[r²SCAN] Cu3AgCd2Ge2Se4Te4 (space group P1): energy of mixing from Ag2CdGeSe2Te2 and Cu2CdGeSe2Te2 in the C2 structure = 3.249 meV/atom
[r²SCAN] CuAg3Cd2Ge2Se4Te4 (space group P1): energy of mixing from Ag2CdGeSe2Te2 and Cu2CdGeSe2Te2 in the C2 structure = 3.361 meV/atom